a shorted capacitor of polar (Pca21) Hf0.5Zr0.5O2 (111) between Ru(0001) electrodes, 6 cation planes thick, ordered alloy, hcp Ru strained to fit the film, abrupt single-domain model, polarization counted from cubic fluorite, with Mg in place of all the outermost cations and 1 O removed for each outermost cation at its top interface, polarized toward the top interface; r²SCAN+rVV10 (remark: the same calculation in HSE06 missed its lab check); Φn (P pointing away from the interface): 1.71 eV; electron SBH at the interface on the head side of the polarization vector: 2.25 eV; hole Schottky barrier height with polarization pointing away from the interface: 2.80 eV; hole SBH at the interface on the head side of the polarization vector: 2.25 eV
Pt(001)/P4mm-BaTiO₃(001)/Pt(001) junction in short circuit, 17 cation layers with BaO termination, fcc Pt coherently strained to the film in-plane, ideal abrupt interfaces, single domain, full Sr substitution of the outermost cation plane at the top interface, polarization directed away from the bottom interface; PBEsol on r²SCAN+rVV10 geometries (remark: the same calculation in HSE06 missed its lab check); Φn (P pointing away from the interface): 0.54 eV; electron SBH at the interface on the head side of the polarization vector: 0.42 eV; hole Schottky barrier height with polarization pointing away from the interface: 1.28 eV; hole SBH at the interface on the head side of the polarization vector: 1.40 eV
short-circuited TiN(111)/Pca2_1-ZrO₂(001)/TiN(111) heterostructure with each electrode terminated by its Ti plane, 8 cation planes thick, rock-salt TiN strained to fit the film, abrupt single-domain model, polarization counted from cubic fluorite, with 1/2 O removed and 1/2 F added for each outermost cation at its top interface, polarized away from the top interface; spin-polarized r²SCAN+rVV10 on geometries relaxed without spin (remark: the same calculation in HSE06 missed its lab check; a band edge is near the Fermi level in r2SCAN+rVV10, so carriers may spill into the film; electrons in the film probably pin an interface's barrier); Φn (P pointing away from the interface): 0.77 eV; electron SBH at the interface on the head side of the polarization vector: 0.24 eV; hole Schottky barrier height with polarization pointing away from the interface: 3.67 eV; hole SBH at the interface on the head side of the polarization vector: 4.19 eV
ferroelectric Pca2_1 ZrO₂(001) film sandwiched between W(110) electrodes under short-circuit conditions, 8 cation planes thick, bcc W strained to fit the film, abrupt single-domain model, polarization counted from cubic fluorite, with 1/2 O removed and 1/2 F added for each outermost cation at its top interface, polarized away from the top interface; LDA on r²SCAN+rVV10 geometries (remark: the same calculation in HSE06 missed its lab check); Φn (P pointing away from the interface): 1.10 eV; electron SBH at the interface on the head side of the polarization vector: 1.58 eV; hole Schottky barrier height with polarization pointing away from the interface: 2.71 eV; hole SBH at the interface on the head side of the polarization vector: 2.23 eV
a shorted capacitor of wurtzite Zn0.67Mg0.33O (0001) between B-ended ZrB2(0001) electrodes, 8 cation planes thick, ordered alloy with zigzag chains of the rarer cation, AlB2-type ZrB2 strained to fit the film, abrupt single-domain model; PBEsol on r²SCAN+rVV10 geometries (remark: the same calculation in HSE06 missed its lab check; carriers spilled into the film in r2SCAN+rVV10, so barriers and fields reflect a pinned band edge, not the interface); Φn (P pointing away from the interface): -1.16 eV; electron SBH at the interface on the head side of the polarization vector: 0.78 eV; hole Schottky barrier height with polarization pointing away from the interface: 2.74 eV; hole SBH at the interface on the head side of the polarization vector: 0.80 eV
(0001)-oriented wurtzite-type Zn₀.₆₇Mg₀.₃₃O between Hf(0001) electrodes at zero bias, thickness: 8 cation planes, alloy ordering: zigzag chains of the minority cation, electrodes: hcp Hf strained to the film, domain state: single; RPBE on r²SCAN+rVV10 geometries (remark: the same calculation in HSE06 missed its lab check; an interface reacted; a band edge is near the Fermi level in r2SCAN+rVV10, so carriers may spill into the film); Φn (P pointing away from the interface): -0.51 eV; electron SBH at the interface on the head side of the polarization vector: -0.36 eV; hole Schottky barrier height with polarization pointing away from the interface: 2.34 eV; hole SBH at the interface on the head side of the polarization vector: 2.18 eV
ferroelectric Pca2_1 Hf₀.₅Zr₀.₅O₂(001) film sandwiched between Mo(110) electrodes under short-circuit conditions, thickness: 8 cation planes, alloy: ordered, electrodes: bcc Mo strained to the film, model: abrupt, single-domain, P reference: cubic fluorite, top interface: 100% Sc on the outermost cation sites and 1/2 O removed per site, P direction: bottom to top; r²SCAN+rVV10 (remark: the same calculation in HSE06 missed its lab check; the film became distorted at an interface); Φn (P pointing away from the interface): 1.49 eV; electron SBH at the interface on the head side of the polarization vector: 0.80 eV; hole Schottky barrier height with polarization pointing away from the interface: 3.10 eV; hole SBH at the interface on the head side of the polarization vector: 3.79 eV
w-ZnO(0001) capacitor (Mo(110) electrodes, shorted, V = 0), d = 8 cation planes, bcc Mo strained onto the film lattice, single-domain state; PBEsol with a finer k-mesh on r²SCAN+rVV10 geometries (remark: the same calculation in HSE06 missed its lab check; an interface reacted; carriers spilled into the film in r2SCAN+rVV10, so barriers and fields reflect a pinned band edge, not the interface); Φn (P pointing away from the interface): -0.86 eV; electron SBH at the interface on the head side of the polarization vector: -0.78 eV; hole Schottky barrier height with polarization pointing away from the interface: 1.57 eV; hole SBH at the interface on the head side of the polarization vector: 1.48 eV
Pca2_1 Hf₀.₅Zr₀.₅O₂(111) ferroelectric capacitor with Ir(111) electrodes under short-circuit boundary conditions, 6 cation planes thick, ordered alloy, fcc Ir strained to fit the film, abrupt single-domain model, polarization counted from cubic fluorite, with 1/2 N added for each outermost cation at its top interface, polarized away from the top interface; HSE06 band edges on the r²SCAN+rVV10 line-up (remark: this method missed its lab check); Φn (P pointing away from the interface): 3.25 eV; electron SBH at the interface on the head side of the polarization vector: 2.75 eV; hole Schottky barrier height with polarization pointing away from the interface: 2.48 eV; hole SBH at the interface on the head side of the polarization vector: 2.98 eV
a shorted capacitor of tetragonal (P4mm) PbZr0.5Ti0.5O3 (001) between Rh-ended RhAl(001) electrodes, 16 cation planes thick, ending in (Zr,Ti)O2 below and PbO above, ordered alloy, CsCl-type RhAl strained to fit the film, abrupt single-domain model, polarized toward the top interface; HSE06 band edges on the r²SCAN+rVV10 line-up (remark: this method missed its lab check; the electrode is strained by up to 5.2%); Φn (P pointing away from the interface): 1.79 eV; electron SBH at the interface on the head side of the polarization vector: 1.33 eV; hole Schottky barrier height with polarization pointing away from the interface: 1.74 eV; hole SBH at the interface on the head side of the polarization vector: 2.21 eV
w-Zn₀.₆₇Mg₀.₃₃O(0001) capacitor (Mo(110) electrodes, shorted, V = 0), 8 layers of cations, ordered alloy, minority-cation zigzag chains, bcc Mo electrode at the film's in-plane lattice constant, monodomain; PBEsol with a finer k-mesh on r²SCAN+rVV10 geometries (remark: the same calculation in HSE06 missed its lab check; the electrode is strained by up to 5.3%; an interface reacted; carriers spilled into the film in r2SCAN+rVV10, so barriers and fields reflect a pinned band edge, not the interface); Φn (P pointing away from the interface): -0.73 eV; electron SBH at the interface on the head side of the polarization vector: -0.20 eV; hole Schottky barrier height with polarization pointing away from the interface: 2.35 eV; hole SBH at the interface on the head side of the polarization vector: 1.81 eV
short-circuited VN(001)/KNbO₃(001)/VN(001) heterostructure with KNbO₃ in the tetragonal P4mm phase, 17 cation planes thick, ending in KO, rock-salt VN strained to fit the film, started as one domain, polarity named as it started; spin-polarized r²SCAN+rVV10 on geometries relaxed without spin (remark: the same calculation in HSE06 missed its lab check; the film split into two opposed domains, so its polarization and field are only means; carriers spilled into the film in r2SCAN+rVV10, so barriers and fields reflect a pinned band edge, not the interface; rough, as the potential in the film isn't linear); Φn (P pointing away from the interface): -0.52 eV; electron SBH at the interface on the head side of the polarization vector: -0.53 eV; hole Schottky barrier height with polarization pointing away from the interface: 2.45 eV; hole SBH at the interface on the head side of the polarization vector: 2.47 eV